First-principles data

A Ga atom (neighbours O at 1.80, 1.85, 1.86 and 1.87 Å; nearest metal Zn at 2.98 Å; 2.5 Å from the defect) at interstitial H (charge +1; as a hydroxyl; nearest metals Ga at 2.4 Å, Ga at 2.5 Å, Zn at 2.9 Å, Zn at 3.1 Å and Ga at 3.2 Å) in amorphous InGaZnO4 of low density (5.24 g/cm³) was studied in LAK ΔSCF on r2SCAN geometries (remark: not checked against measurements; a learned potential made the glass; without the cell's charged background, about 0.2 eV higher per unit of positive charge), where its ΔEB(Ga 2p) with respect to the pristine-film Ga average equals 0.13 eV.